{"formula": "VNiRuGa", "sg": "I-4m2", "xc": "r2SCAN meta-GGA", "reflectance (λ = 450 nm) [%]": 60, "reflectance (λ = 550 nm) [%]": 62, "reflectance (λ = 633 nm) [%]": 60, "reflectance (λ = 650 nm) [%]": 59}
{"formula": "PdPtCu", "sg": "I4mm", "xc": "r2SCAN meta-GGA", "reflectance (λ = 450 nm) [%]": 62, "reflectance (λ = 550 nm) [%]": 68, "reflectance (λ = 633 nm) [%]": 70, "reflectance (λ = 650 nm) [%]": 71}
{"formula": "YZrPd2", "sg": "P4/mmm", "xc": "r2SCAN meta-GGA", "reflectance (λ = 450 nm) [%]": 30, "reflectance (λ = 550 nm) [%]": 51, "reflectance (λ = 633 nm) [%]": 56, "reflectance (λ = 650 nm) [%]": 56}
{"formula": "Hf3PdN", "sg": "Cmcm", "xc": "r2SCAN meta-GGA", "reflectance (λ = 450 nm) [%]": 47, "reflectance (λ = 550 nm) [%]": 52, "reflectance (λ = 633 nm) [%]": 54, "reflectance (λ = 650 nm) [%]": 54}
{"formula": "La4Rh3Ge", "sg": "Pmm2", "xc": "r2SCAN meta-GGA", "reflectance (λ = 450 nm) [%]": 52, "reflectance (λ = 550 nm) [%]": 54, "reflectance (λ = 633 nm) [%]": 55, "reflectance (λ = 650 nm) [%]": 54}
{"formula": "La3Ni2Rh7", "sg": "R-3m", "xc": "r2SCAN meta-GGA", "reflectance (λ = 450 nm) [%]": 57, "reflectance (λ = 550 nm) [%]": 61, "reflectance (λ = 633 nm) [%]": 65, "reflectance (λ = 650 nm) [%]": 66}
{"formula": "CoIn", "sg": "P6/mmm", "xc": "r2SCAN meta-GGA", "reflectance (λ = 450 nm) [%]": 52, "reflectance (λ = 550 nm) [%]": 56, "reflectance (λ = 633 nm) [%]": 55, "reflectance (λ = 650 nm) [%]": 55}
{"formula": "HfZr2NiCu2In3", "sg": "Amm2", "xc": "r2SCAN meta-GGA", "reflectance (λ = 450 nm) [%]": 46, "reflectance (λ = 550 nm) [%]": 52, "reflectance (λ = 633 nm) [%]": 52, "reflectance (λ = 650 nm) [%]": 52}
{"formula": "BaCaAu2", "sg": "P6_3/mmc", "xc": "r2SCAN meta-GGA", "reflectance (λ = 450 nm) [%]": 37, "reflectance (λ = 550 nm) [%]": 46, "reflectance (λ = 633 nm) [%]": 59, "reflectance (λ = 650 nm) [%]": 62}
{"formula": "TaVPt2", "sg": "P4/mmm", "xc": "r2SCAN meta-GGA", "reflectance (λ = 450 nm) [%]": 54, "reflectance (λ = 550 nm) [%]": 58, "reflectance (λ = 633 nm) [%]": 59, "reflectance (λ = 650 nm) [%]": 60}
{"formula": "YNiRhGa2", "sg": "P4/nmm", "xc": "r2SCAN meta-GGA", "reflectance (λ = 450 nm) [%]": 52, "reflectance (λ = 550 nm) [%]": 56, "reflectance (λ = 633 nm) [%]": 61, "reflectance (λ = 650 nm) [%]": 61}
{"formula": "AgTi3S6", "sg": "P-31c", "xc": "r2SCAN meta-GGA", "reflectance (λ = 450 nm) [%]": 26, "reflectance (λ = 550 nm) [%]": 35, "reflectance (λ = 633 nm) [%]": 32, "reflectance (λ = 650 nm) [%]": 34}
{"formula": "Zr5NbRu6", "sg": "Immm", "xc": "r2SCAN meta-GGA", "reflectance (λ = 450 nm) [%]": 52, "reflectance (λ = 550 nm) [%]": 51, "reflectance (λ = 633 nm) [%]": 54, "reflectance (λ = 650 nm) [%]": 54}
{"formula": "MgCr4S8", "sg": "F-43m", "xc": "r2SCAN meta-GGA", "reflectance (λ = 450 nm) [%]": 32, "reflectance (λ = 550 nm) [%]": 28, "reflectance (λ = 633 nm) [%]": 24, "reflectance (λ = 650 nm) [%]": 24}
{"formula": "Zr3InN", "sg": "C2/m", "xc": "r2SCAN meta-GGA", "reflectance (λ = 450 nm) [%]": 52, "reflectance (λ = 550 nm) [%]": 52, "reflectance (λ = 633 nm) [%]": 52, "reflectance (λ = 650 nm) [%]": 52}
{"formula": "Ti2Ir3Al2", "sg": "R-3m", "xc": "r2SCAN meta-GGA", "reflectance (λ = 450 nm) [%]": 49, "reflectance (λ = 550 nm) [%]": 47, "reflectance (λ = 633 nm) [%]": 49, "reflectance (λ = 650 nm) [%]": 49}
{"formula": "MgNbRhIr", "sg": "F-43m", "xc": "r2SCAN meta-GGA", "reflectance (λ = 450 nm) [%]": 52, "reflectance (λ = 550 nm) [%]": 44, "reflectance (λ = 633 nm) [%]": 52, "reflectance (λ = 650 nm) [%]": 53}
{"formula": "Sr2Ni2In", "sg": "Cmmm", "xc": "r2SCAN meta-GGA", "reflectance (λ = 450 nm) [%]": 55, "reflectance (λ = 550 nm) [%]": 55, "reflectance (λ = 633 nm) [%]": 55, "reflectance (λ = 650 nm) [%]": 55}
{"formula": "Y6C2O3N", "sg": "C2/m", "xc": "r2SCAN meta-GGA", "reflectance (λ = 450 nm) [%]": 22, "reflectance (λ = 550 nm) [%]": 23, "reflectance (λ = 633 nm) [%]": 21, "reflectance (λ = 650 nm) [%]": 21}
{"formula": "VPtB", "sg": "Cmcm", "xc": "r2SCAN meta-GGA", "reflectance (λ = 450 nm) [%]": 58, "reflectance (λ = 550 nm) [%]": 61, "reflectance (λ = 633 nm) [%]": 61, "reflectance (λ = 650 nm) [%]": 62}
{"formula": "Pd8GaAl2", "sg": "Immm", "xc": "r2SCAN meta-GGA", "reflectance (λ = 450 nm) [%]": 59, "reflectance (λ = 550 nm) [%]": 62, "reflectance (λ = 633 nm) [%]": 62, "reflectance (λ = 650 nm) [%]": 63}
{"formula": "PrB6", "sg": "Pm-3m", "xc": "r2SCAN meta-GGA", "reflectance (λ = 450 nm) [%]": 25, "reflectance (λ = 550 nm) [%]": 10, "reflectance (λ = 633 nm) [%]": 21, "reflectance (λ = 650 nm) [%]": 41}
{"formula": "Hf2Pd2Al", "sg": "P4/mbm", "xc": "r2SCAN meta-GGA", "reflectance (λ = 450 nm) [%]": 54, "reflectance (λ = 550 nm) [%]": 54, "reflectance (λ = 633 nm) [%]": 57, "reflectance (λ = 650 nm) [%]": 57}
{"formula": "Hf4C2N", "sg": "C2/m", "xc": "r2SCAN meta-GGA", "reflectance (λ = 450 nm) [%]": 39, "reflectance (λ = 550 nm) [%]": 38, "reflectance (λ = 633 nm) [%]": 42, "reflectance (λ = 650 nm) [%]": 43}
{"formula": "CaIrSi", "sg": "P4/nmm", "xc": "r2SCAN meta-GGA", "reflectance (λ = 450 nm) [%]": 37, "reflectance (λ = 550 nm) [%]": 51, "reflectance (λ = 633 nm) [%]": 51, "reflectance (λ = 650 nm) [%]": 51}
{"formula": "Mg6Rh5Au", "sg": "Cmmm", "xc": "r2SCAN meta-GGA", "reflectance (λ = 450 nm) [%]": 54, "reflectance (λ = 550 nm) [%]": 61, "reflectance (λ = 633 nm) [%]": 64, "reflectance (λ = 650 nm) [%]": 64}
{"formula": "CaCu3S3", "sg": "R-3", "xc": "r2SCAN meta-GGA", "reflectance (λ = 450 nm) [%]": 19, "reflectance (λ = 550 nm) [%]": 14, "reflectance (λ = 633 nm) [%]": 14, "reflectance (λ = 650 nm) [%]": 13}
{"formula": "Ca3Mg4Sn4", "sg": "Immm", "xc": "r2SCAN meta-GGA", "reflectance (λ = 450 nm) [%]": 61, "reflectance (λ = 550 nm) [%]": 60, "reflectance (λ = 633 nm) [%]": 55, "reflectance (λ = 650 nm) [%]": 54}
{"formula": "La2RuPt3Ga4", "sg": "P-4m2", "xc": "r2SCAN meta-GGA", "reflectance (λ = 450 nm) [%]": 52, "reflectance (λ = 550 nm) [%]": 55, "reflectance (λ = 633 nm) [%]": 56, "reflectance (λ = 650 nm) [%]": 57}
{"formula": "Ca5MgZn4", "sg": "P4/mmm", "xc": "r2SCAN meta-GGA", "reflectance (λ = 450 nm) [%]": 57, "reflectance (λ = 550 nm) [%]": 56, "reflectance (λ = 633 nm) [%]": 59, "reflectance (λ = 650 nm) [%]": 58}
{"formula": "Ta2RhTe6", "sg": "C2/m", "xc": "r2SCAN+rVV10", "reflectance (λ = 450 nm) [%]": 36, "reflectance (λ = 550 nm) [%]": 38, "reflectance (λ = 633 nm) [%]": 40, "reflectance (λ = 650 nm) [%]": 40}
{"formula": "Ag3GaAl4", "sg": "Pmn2_1", "xc": "r2SCAN meta-GGA", "reflectance (λ = 450 nm) [%]": 77, "reflectance (λ = 550 nm) [%]": 78, "reflectance (λ = 633 nm) [%]": 78, "reflectance (λ = 650 nm) [%]": 77}